DFT results

In3SnGeBiAs2 (R3m) was studied in r2SCAN, where its formation enthalpy equals -0.16 eV/atom.
Ti<sub>9</sub>In<sub>3</sub>O<sub>2</sub> (C2/m) was studied in PBEsol+DMFT at 600 K with a fixed double counting, paramagnetic, where its E<sub>g</sub> (DMFT, paramagnetic) equals 0.0 eV, its effective mass enhancement from dynamical mean-field theory equals 1.44, its γ per formula unit (DMFT) equals 46.2 mJ/(mol K²), its DMFT instantaneous local magnetic moment equals 1.67 μ_B and its local magnetic moment at long times in dynamical mean-field theory equals 0.42 μ_B.